Calculated properties

Compound  Space group  Method  POP share of the total hole scattering rate at 600 K (pure crystal) [%]  AMSET p-type PF_best/PF_worst at 600 K and the optimal doping for the best axis  AMSET best-axis power factor S²σ at optimal hole doping at 600 K [μW/(cm K²)]  p-type conductivity at p = 10¹⁹ cm⁻³ and 600 K (AMSET) [S/cm]  AMSET-calculated mobility at 600 K for a hole concentration of 10¹⁹ cm⁻³ [cm² V⁻¹ s⁻¹]
Ba₃OP₃Ta  Pnma  AMSET without the carriers' screening of phonons (r2SCAN's bands fitted to HSE06's, with spin-orbit coupling)  97  2.7  2.8  6  4